Simulation summary

When the Co-Ni-Be compound CoNi4Be8 in C2/m is calculated with DFT-r2SCAN, the volume is 8.5 Å³ per atom. When the Sc-Zr-Tc-Ru compound ScZrTc3Ru in P63mc is calculated with DFT-r2SCAN, the net moment is 0.00 μB per atom. When the cerium hafnium oxide CeHf7O16 in C2 is calculated with DFT-r2SCAN, the shear modulus is 69 GPa and the Young's modulus is 181 GPa. When MgZn4S5 in I-4 (temperature: 300) is calculated with Boltzmann equation in r2SCAN+rVV10, the mean lattice thermal conductivity at 300 K by the Boltzmann equation in r2SCAN is 21.29 W/(m K), the lattice thermal conductivity in r2SCAN with dispersion forces at 300 K in the worst direction is 20.5 W/(m K), the ratio of the best direction's lattice thermal conductivity to the worst's at 300 K by the Boltzmann equation in r2SCAN is 1.06, the mean width of the phonons, as a share of their frequency, at 300 K by the Boltzmann equation in r2SCAN is 1.46 % and the share of the lattice thermal conductivity that is tunnelling between modes at 300 K by the Boltzmann equation in r2SCAN is 0.78 %. We ran DFT-r2SCAN on the zirconium aluminum carbide ZrAl3C3 in P63/mmc and found that its volume is 11.7 Å³ per atom. We ran Boltzmann equation in r2SCAN on GaCuSi2As4 in I-42m (temperature: 300) and found that its mean lattice thermal conductivity at 300 K by the Boltzmann equation in r2SCAN is 31.19 W/(m K), its lattice thermal conductivity in its worst direction at 300 K by the Boltzmann equation in r2SCAN is 25.00 W/(m K), its ratio of the best direction's lattice thermal conductivity to the worst's at 300 K by the Boltzmann equation in r2SCAN is 1.37, its mean width of the phonons, as a share of their frequency, at 300 K by the Boltzmann equation in r2SCAN is 0.46 % and its share of the lattice thermal conductivity that is tunnelling between modes at 300 K by the Boltzmann equation in r2SCAN is 0.35 %. When PbSn2GeTe4 in Cm (temperature: 600, doping: 19) is calculated with DFT-r2SCAN, the complexity factor with 10¹⁹ holes per cm³ at 600 K is 12.5, the peak power factor with holes at 600 K for 10 fs is 72.3 μW/(cm K²), the peak power factor with holes at 600 K for 10 fs along the best axis is 89.2 μW/(cm K²) and the ratio of the best axis's peak power factor with holes at 600 K to the worst axis's at that doping is 1.7. We ran DFT-HSE06 on HfGeO4 in I41/a (temperature: 300) and found that its lattice thermal conductivity along c at 300 K by the Boltzmann equation in HSE06 is 9.74 W/(m K). When CrSiP2ON5 in Cm is calculated with DFT-r2SCAN, the energy of formation is -0.96 eV per atom. When the (0001) surface of Li2Ca11Si4S14 in P-3m1 is calculated with r2SCAN+rVV10, the ionization potential is 3.74 eV. We ran r2SCAN+U on MnPdO4 in P21212 and found that its density is 6.37 g/cm³. When Ba2AuSb in Fm-3m is calculated with r2SCAN+rVV10, the energy of formation is -1.11 eV per atom.